First-principles data

According to DFT-r2SCAN, orthorhombic Mg2SO in Cmmm, orthorhombic (+5.4% shear strain between [010] and [100]) has a static dielectric constant of 6.5.
At the DFT-r2SCAN level, K2HfTeO6 in Fm-3m (+2.4% uniaxial strain along [001]) (remark: doubtful: two programs disagree under PBEsol) shows a static dielectric constant of 18.5.
At the DFT-r2SCAN level, trigonal Sc2YLi3S3Te3 in P31m, trigonal shows a static dielectric constant of 13.5.
According to DFT-r2SCAN, monoclinic In2ScYN4 in C2/m, monoclinic (+2.4% biaxial strain in the (001) plane) has a static dielectric constant of 78.7.
At the DFT-r2SCAN level, rhombohedral Au3Cs3P2 in R-3m, rhombohedral shows a static dielectric constant of 12.1.
At the DFT-PBEsol level, monoclinic ordered Sr0.5Ca1.5SnO4 in Pm, monoclinic shows a static dielectric constant of 12.5.
According to DFT-r2SCAN, cubic AlAgRb2Br6 in Fm-3m, cubic has a static dielectric constant of 10.8.
According to DFT-r2SCAN, trigonal PtRbO6I in P312, trigonal (+1.6% biaxial strain in the (11-20) plane) has a static dielectric constant of 7.0.